formula  symmetry  system  theory  remark  result
YPd₈  I4/mmm  -  DFT (r2SCAN)  -  heat of formation -0.40 eV atom⁻¹
Ba3H5I  Cmcm  -  r2SCAN+rVV10  -  D_calc 4.67 g/cm3; formation energy ΔEcp relative to the most competing phases 11 meV per atom; atomization energy per atom 3.13 eV atom⁻¹
Ba₆ScCr(BO₃)₆  R3̄  -  hybrid DFT (HSE06)  the magnetic order is undecided  largest atom-resolved magnetic moment 2.47 μ_B; μ0M 0.08 T; E(lowest non-FM order) − E(FM) 0.0 meV per magnetic atom
Eu₃InO  Pm3̄m  -  DFT (r2SCAN)  -  heat of formation -1.52 eV atom⁻¹
Zr₃Ga₅  Cmcm  -  DFT (r2SCAN)  -  D_calc 7.28 g/cm3; formation energy ΔEcp relative to the most competing phases -4 meV per atom; atomization energy per atom 4.58 eV atom⁻¹; total density of states (TDOS) at EF 0.34 per eV per atom
Ba2CdAs2  Ibam  -  r2SCAN+rVV10  -  bulk modulus B0 43 GPa
KMoN₂  I4̄2d  -  DFT (r2SCAN)  -  bulk modulus B0 55 GPa
Ta₆MnAl₆  R3̄m  -  DFT (r2SCAN)  -  G-modulus 115 GPa; Young's modulus of elasticity 283 GPa
Ta₄AlGe  I422  face: (1 1 0)  r2SCAN, with faces that a learned potential relaxed and DFT didn't  -  E_form of a 5 nm particle from MLFF-relaxed slabs not re-relaxed in DFT 0.042 eV atom⁻¹
Ba₇Sb₃O₂  I4/mmm  -  r2SCAN+rVV10  -  cell volume per atom 34.1 A^3/atom
YSc₂N₃  P3̄m1  -  DFT (r2SCAN)  -  bulk modulus B0 195 GPa
Ag₈HgZn₁₅B₈O₃₂  I4̄  -  r2SCANh  -  net magnetization 0.00 μB per atom
Sc2InS  P63/mmc  -  r2SCAN+rVV10  -  heat of formation -1.35 eV atom⁻¹
Hf3N  R-3c  -  r2SCAN+rVV10  -  calculated bandgap 0.00 eV
Sc₅Si₂Sb₂  Cmce  -  DFT (r2SCAN)  -  G-modulus 48 GPa; Young's modulus of elasticity 119 GPa
o-MoRuP  -  (112) surface  DFT (r2SCAN)  -  surface energy γ 2.15 J m⁻²
Ag₂GeO₃  P2₁2₁2₁  -  DFT (r2SCAN)  -  conduction-band density of states effective mass 0.59 mₑ; DOS effective mass md* for holes 2.44 mₑ; smallest splitting between the lowest and next conduction bands near the conduction band minimum 1.70 eV; minimum directional electron effective mass 0.37 mₑ; maximum directional electron effective mass 0.85 mₑ; energy separation between the CBM and the opposite-spin conduction band edge 0.00 eV
CaZn2As2  P-3m1  (10-11) surface  DFT (r2SCAN)  -  r2SCAN molecular adsorption energy of H₂ -0.09 eV
rock-salt NbC  Fm-3m  (100) surface  learned potential, on a structure that it relaxed and DFT didn't  -  E_ads(O) from an ML potential on its own relaxed geometry without DFT relaxation 0.229 eV
SrPt₄Si₄  I422  (001) surface  DFT (r2SCAN)  -  surface energy γ 1.10 J m⁻²
LaNbSi  P4/nmm  -  DFT (r2SCAN)  -  elongation of the crystal's equilibrium form 1; flatness of the equilibrium crystal shape 2.797; Wulff area fraction of the main facet family 55 %; mean surface energy of the equilibrium morphology 0.92 J m⁻²; E_form (5 nm NP) -0.402 eV atom⁻¹; particle sphericity from the Wulff construction 0.78
RhSb2  P21/c  -  DFT (r2SCAN)  -  heat of formation -0.50 eV atom⁻¹
Ca2Pd5P2  P4/mmm  (113) surface  DFT (r2SCAN)  -  surface energy γ 1.13 J m⁻²
VNi₂Ir  P4/mmm  (221) surface, NSP calculation  DFT (PBEsol)  -  surface energy γ 2.89 J m⁻²